crystal	space group	case	method	work function [eV]
SrLa2Al3O9	P-3m1, no. 164	(10-10)-oriented surface	r2SCAN	6.42
TiVN	I-4m2, no. 119	(100)-oriented surface	r2SCAN	3.34
Ti6Ru6OsAl	C2/m, no. 12	(51-3)-oriented surface	r2SCAN	4.60
LaRh2P2	P4/nmm	(201) surface	r2SCAN	4.09